DFT-PBEsol run on InScN2 (space group P4/mmm, No. 123), -0.5% uniaxial strain along [100] finished: E_strained − E_unstrained = 0.331 meV per atom, uniaxial tensile stress (negative in compression) = -1.662 GPa
PET-OMat-S (machine-learned potential) run on wolframite-type scandium orthotantalate (space group P2/c, No. 13), +0.8% biaxial strain in the (100) plane finished: E_strained − E_unstrained = 1.113 meV per atom, average in-plane normal stress (+ tensile, − compressive) = 1.837 GPa
DFT-PBEsol run on Mn6Fe3GeSi2 (space group P-3m1, No. 164), -2.25% biaxial strain in the (0001) plane (remark: doubtful) finished: E_strained − E_unstrained = 20.13 meV per atom
DFT (r2SCAN) run on Ti5PbBa4O15 (space group P4/mmm, No. 123), -1% uniaxial strain along [110] finished: E_strained − E_unstrained = 1.290 meV per atom, uniaxial tensile stress (negative in compression) = -3.007 GPa
PET-MAD-S 1.6 (machine-learned potential) run on Al3In3N5P (space group P3m1, No. 156), -0.75% biaxial strain in the (0001) plane finished: E_strained − E_unstrained = 1.232 meV per atom, average in-plane normal stress (+ tensile, − compressive) = -1.924 GPa
DFT-PBE run on delta-molybdenum mononitride (space group P63mc, No. 186), +2% uniaxial strain along [0001] (remark: doubtful) finished: E_strained − E_unstrained = 7.182 meV per atom
PET-OMat-S (machine-learned potential) run on Zr2NCl (space group P-6m2, No. 187), +2.4% biaxial strain in the (0001) plane, other dimensions held finished: E_strained − E_unstrained = 15.54 meV per atom, average in-plane normal stress (+ tensile, − compressive) = 6.667 GPa
DFT-PBEsol run on Mo2SSe3, atomically thin sheet, +1.5% biaxial strain in its plane finished: E_strained − E_unstrained = 6.223 meV per atom, average in-plane stress (tensile positive) = 2.138 N/m
DFT-PBEsol run on zinc-blende CdSe (space group F-43m), +0.75% shear strain between [001] and [110] finished: E_strained − E_unstrained = 0.121 meV per atom, shear stress = 0.167 GPa
CHGNet 0.3.0 (machine-learned potential) run on cubic tin(IV) oxide (space group Pa-3, No. 205), +2% biaxial strain in the (111) plane, other dimensions held finished: E_strained − E_unstrained = 9.292 meV per atom, average in-plane normal stress (+ tensile, − compressive) = 6.277 GPa
DFT-PBE run on diindium trisulfide (space group R-3c, No. 167), +1.6% biaxial strain in the (0001) plane finished: E_strained − E_unstrained = 4.771 meV per atom, average in-plane normal stress (+ tensile, − compressive) = 2.088 GPa
DFT (r2SCAN) run on Cu2ZnSnSe4 (space group I-42m), +1.5% biaxial strain in the (100) plane finished: E_strained − E_unstrained = 2.221 meV per atom, average in-plane normal stress (+ tensile, − compressive) = 1.028 GPa
SevenNet-l3i5 (machine-learned potential) run on ZnMgO2 (space group R-3m, No. 166), +0.75% biaxial strain in the (0001) plane finished: E_strained − E_unstrained = 1.071 meV per atom, average in-plane normal stress (+ tensile, − compressive) = 2.294 GPa
SevenNet-0 (machine-learned potential) run on Al2GeSiO7 (space group Cm, No. 8), +0.5% biaxial strain in the (001) plane finished: E_strained − E_unstrained = 0.391 meV per atom, average in-plane normal stress (+ tensile, − compressive) = 1.153 GPa
DFT (LDA) run on Al2B3N2P3 (space group Cm, No. 8), +1.5% uniaxial strain along [010] (remark: doubtful) finished: E_strained − E_unstrained = 2.404 meV per atom
DFT-PBEsol run on stannite-type copper zinc tin sulphide, +2.25% biaxial strain in the (110) plane, other dimensions held finished: E_strained − E_unstrained = 10.17 meV per atom, average in-plane normal stress (+ tensile, − compressive) = 3.727 GPa